Computed values

According to HSE06 hybrid DFT, TaRuSi [#11] has a computed band gap of 0.00 eV. As measured, TaRuSi (oI36, Ima2) has a band gap of 0 eV (a metal, no gap).
According to DFT-LDA, L12 TiAl3 [Pm-3m] has a DOS within ~0.4 eV of E$_{F}$ of 0.562 states/eV per atom.
According to PBEsol+DMFT, a neutral Ni monovacancy ($\mathrm{V_{Ni}}$) (next to 4 Ni and 8 Pt) in MnPt$_{4}$Ni$_{5}$ [#83] (30 atoms per supercell) has a highest long-lived on-site d-electron moment in the paramagnetic (PM) phase of 3.668 Bohr magnetons and a max. instantaneous d moment of 3.809 Bohr magnetons.
At the HSE12s level, SrCaAu$_{2}$Sn$_{2}$ (11$\bar{2}$0) [#164] (4.8-Å-thick slab) shows a computed band gap of 0.00 eV.
According to PET-OMat-S (machine-learned potential), Hf-site Nb ($\mathrm{Nb_{Hf}}$) in HfCoSi [#62] (1/8 substitution) has a ΔE$_{sub}$ of 0.47 eV.
At the r2SCAN meta-GGA level, P-site Ge ($\mathrm{Ge_{P}}$) (site 2 of 2) in CsSiP$_{2}$O$_{7}$F [#4] (1/8 substitution) shows a net spin magnetic moment per cell of 1 Bohr magnetons and a maximum spin magnetic moment on a single atom of 0.622 Bohr magnetons.
According to r2SCAN meta-GGA, BaAg$_{2}$GeS$_{4}$ [#121] has an a of 6.825 Å, a lattice constant c of 8.125 Å, a density ρ of 4.861 g/cm^3, an avg. NN distance r$_{NN}$ of 2.444 Å and an average S nearest-neighbor distance of 2.219 Å. Experimentally, it has a = 6.828 Å (tetragonal) and a density of 4.898 g/cm³ (tetragonal, calculated from X-ray cell).
According to HSE06 hybrid DFT, SrAl6HfO12 [C2] has an a of 10.36 Å, a unit-cell parameter b of 8.888 Å and a lattice constant c of 5.888 Å.
At the PET-OMat-S+D3(BJ) (machine-learned potential) level, Ba-site Ca ($\mathrm{Ca_{Ba}}$) in BaSi$_{2}$ [#212] (1/16 substitution) shows a ΔE$_{sub}$ of 0.06 eV.
At the r2SCAN meta-GGA level, Ir$_{3}$Zn$_{7}$ (110) [#12] (14.7-Å-thick slab) shows an avg. NN distance r$_{NN}$ of 2.552 Å, a slab thickness d between the centres of the outermost atoms of 13.96 Å and a minimum interatomic distance of 2.417 Å.
According to PET-MAD-S 1.6 (machine-learned potential), Ga$_{2}$Al$_{3}$As$_{3}$Sb$_{2}$ [#119] has a V/N of 25.4 A^3/atom.
According to N12, Te-site Se ($\mathrm{Se_{Te}}$) in TaSiTe [#129] (1/8 substitution) (remark: doubtful: it includes the strain energy of another functional's geometry) has a ΔE$_{sub}$ of -0.43 eV.